First-principles data

oxygen-doped AlAs (F-43m) with a dopant concentration of 6.8×10²⁰ atoms/cm³ (3.12% of the arsenic replaced), neutral impurities periodically arranged on sites of 3m symmetry, undoped crystal's r2SCAN cell dimensions, no spin-orbit interaction by r2SCAN (remark: not checked against measurements; other states lie between the host-like edges) -> calculated doping-induced band gap change between the host-like band edges 0.086 eV
luzonite Ga0.75Al0.25As (space group P-43m, no. 215), C substitutional on As, chemically ordered alloy, elemental reservoirs (Δμi = 0 for all species) by rev-vdW-DF2 with HSE06 band edges (remark: not checked against measurements) -> midgap formation energy 1.80 eV, q minimizing the formation energy E_f(q) at EF = Eg/2 above the VBM -1 e
Ge(001)-(2×1), bare except at the reaction site, reaction SiH2Cl* → SiHCl* + H* (decomposition of an adsorbed fragment; the group's H moves to a surface Ge atom that is three or more bonds from its site, and its Si atom bonds to a surface Ge atom that is two bonds from its site) at the two atoms of one dimer (Ge-SiH2Cl and Ge-Cl), surface supercell of 2.56 nm² by rev-vdW-DF2//r2SCAN+rVV10 (remark: r2SCAN+rVV10 missed its lab check on barriers; a higher saddle may lie on the way; a state with two lone dangling bonds may have a lower, spin-polarized form; other bonds change too; the reference surface relaxed to a lower form) -> activation energy 1.16 eV, activation energy for the back reaction 0.50 eV
an adlayer of atomic I on Al/Cu-terminated θ-CuAl2(101), 1.41 nm² cell by rev-vdW-DF2 -> φ (coverage 4.3 nm⁻²) 4.58 eV, mean Bader charge per adsorbate at 4.3 per nm² -0.55 e, φ (coverage 5.0 nm⁻²) 4.64 eV, mean Bader charge per adsorbate at 5.0 per nm² -0.56 e, φ (coverage 6.4 nm⁻²) 4.66 eV, mean Bader charge per adsorbate at 6.4 per nm² -0.56 e
amorphous In-Ga-Zn oxide (In:Ga:Zn = 5:1:6), In atom (bonded to 5 O; to 6 O without the defect; 2.65 Å from the defect) at an O vacancy (charge 0; the missing O was bonded to 1 In, 1 Ga and 2 Zn; nearest metals Ga at 1.4 Å, Zn at 1.6 Å, Zn at 1.7 Å, In at 2.7 Å and Zn at 3.3 Å) by LAK on r2SCAN geometries (remark: such values missed their lab check, which had only other elements; a learned potential made the glass) -> ¹¹⁵In NMR quadrupolar coupling parameter C_Q 180 MHz
monoclinic HfO2 (space group P21/c), Si on Hf's site next to W on Hf's site, charge +1, spin 1/2, about C1 symmetry, nucleus: W with 7 O at 1.91 to 2.22 Å, part of the defect and with the most spin by DD-PBE0 on HSE06 geometries (remark: transition-metal guests' couplings missed their lab check; much of the isotropic part may be the PAW potential's error; the PAW potential made test molecules' isotropic parts too large; the orbital term is left out, and may be large; the isotropic part lacks core polarization) -> isotropic component of the ¹⁸³W hyperfine interaction -194 MHz
interstitial H near the interface of HfO2 on Ge(001), 1.2 Å into the Ge from interface 2, the lower (001) face of Ge against HfO2, bonded to 1 O at charge +1, bonded to 1 O at charge -1 by TASK (remark: one site in one model; shallow levels aren't counted; includes a wider rearrangement of the stack; the H stays a proton, with its electrons on the stack's own atoms; its depth differs with its charge) -> equilibrium trap charge state with EF at Ev of Ge 1 e, stable defect charge at the n-type limit of the Ge gap (EF = E_CBM) -1 e
a Si dangling bond (backed by three O) near the interface of SiO2 on Si0.5Ge0.5(001) strained to Si, 3.6 Å into the amorphous SiO2 from interface 2, total charge 0, reaction: Si-H → bare Si + H on a nearby anion by HISS (remark: one path at one site in one model; the same calculation in HSE06 missed its lab check) -> activation barrier in the forward direction 4.07 eV, barrier height for the reverse reaction 1.38 eV, reaction energy, ΔE 2.69 eV
a-SiO2 with 4.1 OH/nm², reaction O-H* + O-SbCl2* → (O)2SbCl* + HCl (later ligand exchange; following O-H* + SbCl3 → O-SbCl2* + HCl; the grafted Sb is bonded to one O of the surface), surface supercell of 1.45 nm² by RPBE//r2SCAN+rVV10 (remark: r2SCAN+rVV10 missed its lab check on barriers; one patch of a glass that a learned potential made) -> highest minimum-to-saddle barrier 0.96 eV, reverse activation energy, taken as the largest rise from a minimum to a saddle point 0.49 eV
Ru(0001)-(2×2) with 0.25 ML of O in hcp sites, O atom (in a molecule with no bond to the surface; bonded to C and Si) of intact adsorbed SiMe3(OEt), coverage = 0.99/nm2 by RPBE ΔSCF on r2SCAN+rVV10 geometries (remark: not checked against measurements) -> core-level O 1s binding-energy shift (relative to O bonded to C and Si in gaseous SiMe3(OEt), after adding the adsorbate-free surface's work function) -0.49 eV
amorphous InGaZnO4 with 6.9 OH per nm², band of the antisymmetric Ga-O stretch of OH bonded to Ga and W (mixed with the skeletal bend at W bonded to four F and three O; symmetric W-O stretch of OH bonded to Ga and W; one mode per cell) at the reacting site after the step O-WF5* + H2O → O-WF4(OH)* + HF (earlier: WF6 binds at O-H and loses F as HF), 1.2 nm² cell by PBEsol (remark: not checked against measurements; one small patch, and a learned potential made the glass; the product may have lower forms; rough, from few k-points) -> integrated IR absorption intensity per cell, summed over both in-plane polarisations 58 km/mol
w-AlN, defect pair of a Zr substitutional on Al and a Ca substitutional on Al, charge 0, atom: Ca with 4 N at 2.19 to 2.23 Å, part of the defect by PBEsol ΔSCF on r2SCAN geometries (remark: such values missed their lab check, which had only other elements) -> Ca 2p core-level binding energy shift relative to substitutional Ca on the Al site in charge state -1 0.63 eV